Calculated properties

r2SCAN run on Hf₂VN₃ (#164), (112̄0) in-plane biaxial strain of +2.4% finished: density of states within about 0.4 eV of the Fermi level = 0.416 states/eV per atom, energy relative to the unstrained cell = 13.06 meV/atom, mean in-plane stress, positive in tension = 8.737 GPa
PBE+U run on GeHfO₃ (#38) finished: volume = 14 Å³ per atom